Computed values

Within r2SCAN+rVV10 on rev-vdW-DF2 geometries, an ordered monolayer of the sulfonic acid C18H38O3S (R-SO3H → RSO3* + ½ H2, R = octadecyl) on pristine Cu(100) (coverage 3.94 molecules nm⁻², 1 per surface cell) (remark: not checked against measurements) is found to have a ΔE_rxn per molecule (vs uncoated surface + gas, negative if favourable) of -3.12 eV and a bare-surface work function Φ_0 of 4.70 eV.